Computed values

| crystal | symmetry | case | method | result |
|---|---|---|---|---|
| Ni₈N | Fm-3m, no. 225 | - | r²SCAN | average DOS within approximately ±0.2 eV of the Fermi level 1.157 states/eV per atom; spin polarisation in the vicinity of the Fermi level -50.01 %; largest on-site spin moment 0.829 μ_B |
| (010)-oriented Y₇Pd₂S₂ surface | Imm2, no. 44 | 14.9 Å film | r²SCAN | average DOS within approximately ±0.2 eV of the Fermi level 1.044 states/eV per atom |
| (110)-oriented Ti₃TaRu₄ surface | P4/mmm, no. 123 | 10.9 Å film | HSE06 | average DOS within approximately ±0.2 eV of the Fermi level 0.455 states/eV per atom |
| Zr₅Ru | C2/m, no. 12 | - | LDA | average DOS within approximately ±0.2 eV of the Fermi level 1.242 states/eV per atom |